orthorhombic SbScTe3 in Pnma; r2SCAN and r2SCAN+rVV10; electronic contribution to the dielectric constant 12.8; ε_ion 13.9; refraction index 3.58; Δn 0.351; electronic zero-frequency reflectivity R(0) 0.318; electronic polarizability αe 30.9 Å³ per formula unit